Calculated properties

Crystal  Symmetry  System  Method  Remark  Result  experiment
BaCu2O2  I41/amd  -  LDA  doubtful: it includes the strain energy of another functional's geometry  energy of formation -1.49 eV per atom  -
2H-silicon carbide  -  -  PBEsol  -  shear modulus (Hill average) 182.8 GPa; Young's modulus (Hill average) 430.6 GPa; elastic constant C11 501.1 GPa; elastic constant C12 111.8 GPa; elastic constant C13 58.97 GPa  SiC (6H, P63mc): Young's modulus = 450 GPa (approximate value); SiC (hexagonal (α), P63mc): shear modulus = 168.3 GPa (293 K)
monoclinic YScAl4N6  No. 8  -  PET-OMAD-S (machine-learned potential)  -  lowest optical phonon at the zone centre (negative if imaginary) 169.2 cm⁻¹  -
hexagonal manganese bismuth  No. 194  -  PBEsol  -  lowest optical phonon at the zone centre (negative if imaginary) 90.85 cm⁻¹  -
orthorhombic RuIr2NbO8  No. 35  -0.8% uniaxial strain along [001]  PBE  -  volume 11.2 Å³ per atom  -
hexagonal Tl3Al  No. 187  at 0.5 GPa  PBE  -  mean Fermi velocity 8.821 10⁵ m/s  -
orthorhombic TiNbGe4  No. 22  -  PBEsol  -  density of states within about 0.2 eV of the Fermi level 0.353 states/eV per atom  -
Mg3Cd2O5  Immm  -  MACE-MPA-0 (machine-learned potential)  -  energy of formation -2.10 eV per atom  -